r²SCAN+rVV10 predicts that Ba2ZnBr3Cl3 [P3] has a formation energy from the elements of -2.21 eV per atom.
HSE06 predicts that PbGe<sub>2</sub>Se<sub>3</sub> [No. 40] has a calculated band gap of 0.86 eV.
HSE06 predicts that LiTlSe [No. 62] has a calculated smallest direct gap of 1.87 eV, a D<sub>calc</sub> of 6.83 g cm⁻³ and an energy relative to the most stable decomposition products of 58 meV/atom.
r²SCAN+rVV10 gives yttrium platinum antimonide [No. 216] a net magnetic moment μ of 0.00 μ_B/atom.
r2SCAN gives Ba<sub>2</sub>AlSi<sub>3</sub> [No. 187] a D<sub>calc</sub> of 4.00 g cm⁻³, an energy relative to the most stable decomposition products of 25 meV/atom, a cohesion energy of 4.05 eV per atom and a DOS at E<sub>F</sub> of 0.45 per eV per atom.
phonons alone in r²SCAN, at 300 K gives CsRhGe [No. 129] an electron mean free path λ at 300 K (r2SCAN) of 10.4 nm.
r2SCAN predicts that Na<sub>16</sub>O<sub>7</sub> [No. 225] has a volume of 15.2 Å3/atom.
r²SCAN+rVV10 predicts that germanium arsenide [No. 160] has a net magnetic moment μ of 0.00 μ_B/atom.